First-principles data

1. electron-impact ion-pair formation of Ge⁺ and Cl⁻ from gas-phase GeCl: r2SCAN-D4//ωB97X-D3(BJ) (remark: not checked against measurements) thermochemical threshold energy at 0 K 8.55 eV
2. one Sb atom on free-standing graphene with a Stone-Wales defect: r2SCAN+rVV10 (remark: this method missed its lab check) binding energy (at its deepest site, against the free atom, positive if bound) 0.36 eV, energy relative to the free atom (at the transition state for passing through) 6.14 eV, energy relative to bulk Sb (at its deepest site) 2.43 eV, energy relative to bulk Sb (at the transition state for passing through) 8.93 eV, energy relative to an adatom on the pristine sheet (at its deepest site) -0.19 eV, energy relative to an adatom on the pristine sheet (at the transition state for passing through) 6.31 eV
3. underdense amorphous InGaZnO₄ of density 5.53 g/cm³, Ga atom (neighbours O at 1.85, 1.89, 1.92 and 2.04 Å; H at 1.68 Å; nearest metal In at 2.98 Å; 1.68 Å from the defect) at an O vacancy holding one H (charge +1; as H on metal; the missing O was bonded to 3 In and 1 Ga; nearest metals Ga at 1.9 Å, In at 2.3 Å, In at 2.4 Å, In at 2.5 Å and In at 3.0 Å): LAK on r2SCAN geometries (remark: such values missed their lab check; a learned potential made the glass; the sign means little, as η is near 1) quadrupole coupling C_Q of ⁷¹Ga -11.7 MHz, field-gradient asymmetry η 0.95
4. hexagonal BN, phosphorus substituting for boron: HSE06 distance from the P atom to its nearest neighbour, N (charge +2) 1.60 Å, displacement of the P atom from the lattice site (charge +2) 0.77 Å, distance from the P atom to its nearest neighbour, N (charge +1) 1.62 Å, displacement of the P atom from the lattice site (charge +1) 0.51 Å, distance from the P atom to its nearest neighbour, N (charge 0) 1.69 Å, displacement of the P atom from the lattice site (charge 0) 0.65 Å
5. Mo6 cluster adsorbed on the bare TiN(111) surface with Ti termination, lowest form found, unreacted with the surface: PBEsol (remark: the same calculation in r2SCAN+rVV10 missed its lab check; includes a change of the slab's own moment; a larger cell may hold a lower, longer shape; the program warned about an electronic state; the slab's magnetism may be an artefact) binding energy per atom against isolated adatoms (positive if bound) 1.09 eV, energy to detach one atom as an isolated adatom 1.31 eV
6. zinc-blende AsGa [F4̄3m, No. 216], calcium substituting for gallium, charge -1, no free-carrier scattering, 1e20 defects/cm³: HSE06 (partly with r2SCAN force constants) + T-matrix and Boltzmann transport (remark: the same calculation in r2SCAN missed its lab check on dopants that give free carriers; the defect's scattering is probably a little low; from a small supercell, whose images affect the defect strongly) reduction of the lattice thermal conductivity at 300 K 52 %, added thermal resistivity at 300 K 24 m K/kW
7. slab model of the orthorhombic Pca21 HfO₂ (101) surface (free-standing, 8 cation layers), polar axis c, with 1 NH3 taken up on each face per 36 Å² cell: r2SCAN+rVV10 (remark: not checked against measurements; it may have no barrier to the lower form; only metastable) mean bond length in cation layer 7 (counted from the polarization's positive face) 2.108 Å, mean bond length in cation layer 8 (counted from the polarization's positive face) 2.085 Å
8. CH3C(CH3)NH adsorbed on Si-terminated hexagonal MoSi2(10-11): optB88-vdW//rev-vdW-DF2 (remark: the same calculation in rev-vdW-DF2 missed its lab check on binding energies) harmonic free energy of adsorption at 10 Pa (200 °C) -0.46 eV, harmonic free energy of adsorption at 10 Pa (300 °C) -0.16 eV, harmonic free energy of adsorption at 10 Pa (400 °C) 0.14 eV
9. β-N₄Si₃ [P6₃/m, No. 176], nitrogen-on-silicon antisite, charge 0, spin 1/2, about C1 symmetry, nucleus: N with 2 Si at 1.64 Å, 2.31 Å from the atom with the most spin: PBEsol on HSE06 geometries isotropic ¹⁴N hyperfine coupling a 39.9 MHz, axial ¹⁴N hyperfine coupling b (A∥ = a + 2b) 8.29 MHz, quadrupole coupling eQVzz/h of ¹⁴N -1.42 MHz, net spin on the atom (in its Voronoi cell) 0.185 electrons
10. clean Si(111)-2×2 with adatoms, gain peak (mostly the symmetric Sn-H stretch of SnH3 bonded to Si) in the infrared difference spectrum (after less before, reacting groups only, field normal to the surface, 20 cm-1 line width) of the step SnH4(g) → SnH3* + H* (at an adatom and the nearest rest atom (bare Si and bare Si)), 1.5 nm² cell: r2SCAN+rVV10 (remark: the product may have lower forms) harmonic wavenumber 1893 cm-1
11. single H trapped at an O vacancy in amorphous In–Zn–O with an In:Zn cation ratio of 1:3, mean over 4 sites with 2 In + 2 Zn around the site, Fermi level at the conduction band minimum, against ½O2 and ½H2: HSE06 (remark: a learned potential made the glass; not checked against measurements; some of its traps are shallow in r2SCAN, and may ionise in a larger cell) formation energy (charge -1) 5.08 eV
12. methyl-terminated amorphous SiO₂ (model SiOCH, 2.8 Si-CH₃ nm⁻² and 1.4 OH nm⁻²) with MoCl₅ chemisorbed via O-H* + MoCl₅ → O-MoCl₄* + HCl, reaction MoCl4* + H2 → MoHCl3* + HCl, 1.45 nm² cell, gas at 10 Pa: transition-state theory on rev-vdW-DF2//r2SCAN+rVV10 (remark: not checked against measurements; from a constrained structure, not a true saddle; one patch of a glass that a learned potential made; the reference surface relaxed to a lower form; the slab may have a lower form; with estimated vibrations) Arrhenius activation energy of the reaction from the adsorbed state (250 °C) 0.78 eV, log10 of the rate constant of the reaction from the adsorbed state in s⁻¹ (250 °C) 3.2, log10 of the reaction probability per collision (250 °C) -9.2